DD-PBE0 on HSE06 geometries run on bixbyite diindium trioxide, interstitial N atom, charge +2, spin 1/2, about C1 symmetry, nucleus: In with 5 O at 2.08 to 2.20 Å, 3.49 Å from the atom with the most spin (remark: the isotropic part lacks core polarization) finished: ¹¹⁵In isotropic hyperfine constant = 9.28 MHz, ¹¹⁵In dipolar hyperfine coupling T (A∥ = A_iso + 2T) = 1.63 MHz